crystal	symmetry	case	method	remark	result
antiferrodistortive SrTiO₃	-	F_O, charge +1, on the O site with 2 Ti at 1.96 Å and 4 Sr at 2.67 to 2.85 Å	r2SCAN	such values missed their lab check, which had only other elements	mean initial-state Ti 2p binding energy shift of 2 atoms at 2.1 Å from the defect centre, relative to the pristine crystal -0.11 eV; mean initial-state Sr 3d binding energy shift of 2 atoms at 2.7 Å from the defect centre, relative to the pristine crystal 0.08 eV; mean initial-state Sr 3d binding energy shift of 2 atoms at 2.9 Å from the defect centre, relative to the pristine crystal -0.01 eV
rutile TiO2	P42/mnm	Y on Ti's site, charge -1	r2SCAN	such values missed their lab check, which had only other elements	mean initial-state Ti 2p binding energy shift of 2 atoms at 3.0 Å from the defect centre, relative to the pristine crystal -0.32 eV; mean initial-state Ti 2p binding energy shift of 3 atoms at 3.6 Å from the defect centre, relative to the pristine crystal -0.04 eV